DFT results

Crystal & Space group & Case & Functional & Result \\
\hline
Ni3PtNb2 & Pmm2 & - & vdW-DF-cx & density of states within about 0.2 eV of the Fermi energy 0.710 states/eV per atom \\
TaHf2Se4Te2 & C2/m & shear strain of +0.75% between the [010] and [001] directions & rev-vdW-DF2 & density of states within about 0.2 eV of the Fermi energy 0.403 states/eV per atom; E_strain 0.143 meV atom⁻¹; stress in shear 0.239 GPa \\
CoRu3MoTi3 & P4mm & under biaxial strain of +3% in the (100) plane & HSE06 hybrid DFT & density of states within about 0.2 eV of the Fermi energy 0.273 states/eV per atom; spin polarisation in the vicinity of the Fermi level 12.18 %; highest spin moment of any atom 2.023 Bohr magnetons \\
AgPd6Pt & P4/mmm & - & OFR2 & density of states within about 0.2 eV of the Fermi energy 1.773 states/eV per atom \\
PdCoIn4 & P4/mmm & - & r2SCAN meta-GGA & density of states within about 0.2 eV of the Fermi energy 0.576 states/eV per atom \\
LaCoGa5 & P4/mmm & - & r2SCAN meta-GGA & density of states within about 0.2 eV of the Fermi energy 0.323 states/eV per atom \\
2H-TaSe2 & P6_3/mmc & - & HISS+SOC & density of states within about 0.2 eV of the Fermi energy 0.451 states/eV per atom \\
PbZnSe2 & P4/mmm & - & DFT (PBEsol) & density of states within about 0.2 eV of the Fermi energy 0.323 states/eV per atom \\